Simulation summary

AlAs [Pa3̄, cubic] was studied in DFT-r2SCAN, where its isotropic Poisson ratio (VRH) equals 0.220, its empirical Vickers hardness estimate equals 7.667 GPa, its longitudinal wave speed cL in a polycrystal equals 5.943 km/s, its transverse elastic wave velocity in the polycrystal equals 3.562 km/s and its ΘD (elastic) equals 424.3 K. In the lab, AlAs (F-43m) shows a Poisson's ratio of 0.27 and a longitudinal speed of sound of 5.7 km/s (approximate, derived from GaAs/AlAs superlattice line frequencies with elastic model, along growth axis, Raman folded acoustic phonons). In the lab, AlAs (sphalerite, F-43m) shows a Debye temperature of 417 K. In the lab, AlAs (zincblende, F-43m) shows a Knoop hardness of 505 kgf/mm² (300 K).
Within DFT-PBEsol, ScAl₃O₆ [R3, rhombohedral] is found to have an electron effective mass of 2.42 m_0.